With HSE06, we obtain for a F_i-Li_Zn pair in InGaZnO4 (#10) (Ga/Zn row ordering, -1 charge state, spin-1/2, near-C1 symmetry) a net spin on all the F atoms of 0.06 electrons, a net spin on all the Ga atoms of -0.01 electrons, a net spin on all the In atoms of 0.00 electrons, a net spin on all the Li atoms of 0.00 electrons, a net spin on all the O atoms of 0.95 electrons and a net spin on all the Zn atoms of 0.01 electrons.